Calculated properties

| Crystal | Symmetry | Case | Method | Energy relative to the unstrained cell [meV/atom] | Uniaxial stress, positive in tension [GPa] |
|---|---|---|---|---|---|
| tetragonal calcium titanate | #140 | uniaxial strain ε = -1.5% along [110] | SOGGA11 | 2.497 | -3.958 |